Computed values

Si (space group No. 227), ordered alloy formed by replacing 1 out of every 16 Si atoms with Ga, cell formula Si$_{15}$Ga, SG F-43m, charge 0, shear plane (111), shear direction [11-2], other σ$_{ij}$ = 0 by PBEsol (remark: not checked against measurements; earlier instabilities weren't tested) => theoretical strength in shear τ$_{th}$ (first local maximum of the Cauchy stress) 6.13 GPa, γ$_{eng}$ at τ$_{peak}$ 28 %, solute-induced relative change in the ideal shear strength (ISS) of the host -8.5 %